Calculated properties

We ran rev-vdW-DF2 on adsorbed PH on Al/Rh-terminated RhAl(110) and found that its shortest P-Rh distance (adsorbate P, surface Rh) is 2.39 Å, its shortest P-Al distance (adsorbate P, surface Al) is 2.55 Å and its r(P–H) within the adsorbate is 1.49 Å.